Simulation summary

DyBi2O4Cl in P4/mmm was studied in r²SCAN, where its bulk modulus equals 78 GPa.
Within r²SCAN, SrAg2 in P6/mmm is found to have a bulk modulus of 42 GPa.
Ba2Zn4Al3Sn in P-4m2, no. 115 was studied in r²SCAN, where its bulk modulus equals 52 GPa.
Within r2SCAN+rVV10, Ca3InBi2N in Immm, no. 71 is found to have a bulk modulus of 52 GPa.
Within r2SCAN+U, ZnNi2TeO6 in Pnnm, no. 58 is found to have a bulk modulus of 169 GPa.
Ba2Cu(OH)6 in P21/c was studied in r²SCAN, where its bulk modulus equals 51 GPa.
NpRu2Si2 in I4/mmm was studied in r²SCAN, where its bulk modulus equals 151 GPa.
Within r2SCAN+rVV10, Bi4Sb2S9 in C2/c, no. 15 is found to have a bulk modulus of 25 GPa.
Nb4W5 in I4/mmm, no. 139 was studied in r²SCAN, where its bulk modulus equals 250 GPa.
Within r²SCAN, La2ScMg5 in I4/mmm, no. 139 is found to have a bulk modulus of 38 GPa.
Within r²SCAN, PbPdO2 in Imma, no. 74 is found to have a bulk modulus of 96 GPa.
Sc6PdCu5 in Cmmm, no. 65 was studied in r²SCAN, where its bulk modulus equals 100 GPa.
MgHfZn6 in Amm2 was studied in r²SCAN, where its bulk modulus equals 93 GPa.
Within r²SCAN, Sc6NbIn5 in Cmmm, no. 65 is found to have a bulk modulus of 79 GPa.
SrMg4Sn2 in P4_2/mnm, no. 136 was studied in r²SCAN, where its bulk modulus equals 42 GPa.
TiTa3S6 in P6322 was studied in r²SCAN, where its bulk modulus equals 102 GPa.
Ba3Hf2ZrO9 in P-3m1, no. 164 was studied in r²SCAN, where its bulk modulus equals 169 GPa.
V2Ni9Cu in P4/mmm was studied in r²SCAN, where its bulk modulus equals 229 GPa.
Ti5VAu2 in P-4m2 was studied in r²SCAN, where its bulk modulus equals 144 GPa.
TaNb3C4 in Cmmm was studied in r²SCAN, where its bulk modulus equals 319 GPa.
Zr3PtN in Cmcm, no. 63 was studied in r²SCAN, where its bulk modulus equals 179 GPa.
NiSbO4 in I4_1md, no. 109 was studied in r2SCAN+U, where its bulk modulus equals 186 GPa.
Ca2CrVO7 in Cm, no. 8 was studied in r2SCAN+U, where its bulk modulus equals 80 GPa.
Ca2Pd3Au in R-3m, no. 166 was studied in r²SCAN, where its bulk modulus equals 103 GPa.